Calculated properties

MgNb$_{2}$Co$_{3}$Sb$_{3}$ [Cc]; DFT (r2SCAN); hole mass (at 9° from c): 1.4 m_e; hole mass (at 9° from the normal to the bc plane): 8.3 m_e; hole mass (along b): 11 m_e
Rb$_{2}$KAgO$_{2}$ [Pnnm]; r2SCAN+rVV10; hole mass (along c): 10 m_e; hole mass (along b): 13 m_e; hole mass (along a): 15 m_e
Fe$_{3}$Cr$_{2}$Ti(PO$_{4}$)$_{6}$ [P1]; r2SCAN+U; hole mass (at 5° from c): 6.3 m_e
Na$_{2}$TlNbS$_{4}$ [Fmm2]; r2SCAN+rVV10; hole mass (along a): 0.46 m_e; hole mass (along c): 0.81 m_e; hole mass (along b): 2.7 m_e
Cu4Mg2V6O21 [P1]; DFT (r2SCAN); hole mass (at 11° from a): 13 m_e; hole mass (at 12° from the normal to the ac plane): 21 m_e
Cs$_{3}$La$_{2}$AcSe$_{6}$ [C2/m]; r2SCAN+rVV10; hole mass (along b): 1.0 m_e; hole mass (along a): 1.0 m_e; hole mass (normal to the ab plane): 2.9 m_e
RbAg$_{2}$YCl$_{6}$ [R3]; r2SCAN+rVV10; hole mass (in the ab plane): 2.1 m_e; hole mass (along c): 1.3 m_e
RbTlRe$_{2}$O$_{8}$ [P$\bar{3}$m1]; r2SCAN+rVV10; hole mass (in the ab plane): 2.4 m_e
MnAlCl$_{5}$ [C2/c]; r2SCAN+U+rVV10; hole mass (at 3° from c): 1.9 m_e; hole mass (at 3° from the normal to the bc plane): 16 m_e; hole mass (along b): 19 m_e
C$_{8}$H$_{4}$CuN$_{2}$O$_{4}$ [Pnma]; r2SCAN+rVV10; hole mass (along a): 2.2 m_e
Rb$_{2}$PoSe$_{4}$ [C2/m]; r2SCAN+rVV10; hole mass (along b): 0.34 m_e; hole mass (at 9° from the normal to the ab plane): 0.70 m_e; hole mass (at 9° from a): 1.6 m_e
ordered Cs$_{1.5}$Rb$_{0.5}$CuP [Pm]; r2SCAN+rVV10; hole mass (at 5° from [10−1]): 1.0 m_e; hole mass (along b): 1.1 m_e; hole mass (along [101]): 4.3 m_e
ZnSnO$_{2}$ [C2/m]; DFT (r2SCAN); hole mass (along b): 1.2 m_e; hole mass (at 11° from c): 8.3 m_e; hole mass (at 11° from the normal to the bc plane): 14 m_e
NaSrYH$_{6}$ [P3]; DFT (r2SCAN); hole mass (in the ab plane): 2.3 m_e; hole mass (along c): 1.5 m_e
LiZnRhF$_{6}$ [P4$_{2}$nm]; DFT (r2SCAN); hole mass (in the ab plane): 21 m_e
RbBaVF6 [P3m1]; r2SCAN+U; hole mass (in the ab plane): 15 m_e